1. the aqueous half-reaction [WO(OH)2(H2O)3]²⁺ + e⁻ ⇌ [WO(OH)2(H2O)3]⁺: LC-ωPBE-D3(BJ)/SMD//B3LYP-D4 with no outer waters and a literature proton hydration energy (remark: the same calculation in ωB97M-V/SMD missed its lab check; the method's mean absolute error on like measurements is 0.44 V) standard reduction potential vs SHE 0.55 V
2. aqueous half-reaction [Cu(C2H7NO)2(H2O)2]²⁺ + e⁻ ⇌ [Cu(C2H7NO)2]⁺ + 2 H2O, ligand, in any protonation state: ethanolamine: ωB97M-V/SMD//B3LYP-D4 with 12 explicit outer waters (remark: the method's mean absolute error on like measurements is 0.19 V) standard reduction potential vs SHE -0.06 V
3. aqueous half-reaction [MoOCl(OH)3(H2O)]⁻ + H⁺ + e⁻ ⇌ [MoCl(OH)4(H2O)]⁻: r²SCAN-D4/SMD//B3LYP-D4 with no outer waters (remark: the same calculation in ωB97M-V/SMD missed its lab check; the method's mean absolute error on like measurements is 0.26 V) standard reduction potential vs SHE -0.65 V
4. aqueous half-reaction [NiCl3(H2O)3] + e⁻ ⇌ [NiCl3(H2O)3]⁻: r²SCAN-D4/SMD//B3LYP-D4 with 12 explicit outer waters (remark: the method's mean absolute error on like measurements is 0.30 V; spin-contaminated) standard reduction potential vs SHE 1.72 V
5. aqueous half-reaction [TiCl(H2O)5]³⁺ + e⁻ ⇌ [TiCl(H2O)5]²⁺: ωB97M-V/C-PCM//B3LYP-D4 with no outer waters and a literature proton hydration energy (remark: the same calculation in ωB97M-V/SMD missed its lab check) standard reduction potential vs SHE 2.69 V
6. the aqueous half-reaction [Cr(H2O)6]³⁺ + e⁻ ⇌ [Cr(H2O)6]²⁺: PBE0-D3(BJ)/SMD//B3LYP-D4 with no outer waters and a literature proton hydration energy (remark: the same calculation in ωB97M-V/SMD missed its lab check; the method's mean absolute error on like measurements is 0.38 V) standard reduction potential vs SHE 0.38 V
7. aqueous half-reaction [TeOF5]⁻ + 2 H⁺ + 2 e⁻ ⇌ [TeF5(H2O)]⁻: ωB97M-V/SMD//B3LYP-D4 with 12 explicit outer waters (remark: the method's mean absolute error on like measurements is 0.19 V) standard reduction potential vs SHE 1.29 V
8. aqueous half-reaction [Fe(C6H5O7)(H2O)3] + e⁻ ⇌ [Fe(C6H5O7)(H2O)3]⁻, ligand, in any protonation state: citrate: ωB97M-V/C-PCM//B3LYP-D4 with no outer waters and a literature proton hydration energy (remark: the same calculation in ωB97M-V/SMD missed its lab check) standard reduction potential vs SHE 0.71 V
9. aqueous half-reaction [Ce(NH3)(H2O)8]⁴⁺ + e⁻ ⇌ [Ce(NH3)(H2O)8]³⁺: ωB97M-V/SMD//B3LYP-D4 with 12 explicit outer waters (remark: the method's mean absolute error on like measurements is 0.19 V) standard reduction potential vs SHE 2.25 V
10. aqueous half-reaction [Cu(C7H3NO4)(H2O)2] + e⁻ ⇌ [Cu(C7H3NO4)(H2O)2]⁻, ligand, in any protonation state: dipicolinate: PBE0-D3(BJ)/SMD//B3LYP-D4 with 12 explicit outer waters (remark: the method's mean absolute error on like measurements is 0.19 V) standard reduction potential vs SHE -0.07 V
11. the aqueous half-reaction [RuF4(H2O)2]⁻ + e⁻ ⇌ [RuF4(H2O)2]²⁻: LC-ωPBE-D3(BJ)/SMD//B3LYP-D4 with no outer waters and a literature proton hydration energy (remark: the same calculation in ωB97M-V/SMD missed its lab check; the method's mean absolute error on like measurements is 0.44 V) standard reduction potential vs SHE -1.50 V
12. aqueous half-reaction [Cu(OH)2(H2O)3] + H⁺ + e⁻ ⇌ [Cu(OH)(H2O)] + 3 H2O: r²SCAN-D4/SMD//B3LYP-D4 with 12 explicit outer waters (remark: the method's mean absolute error on like measurements is 0.30 V) standard reduction potential vs SHE 0.33 V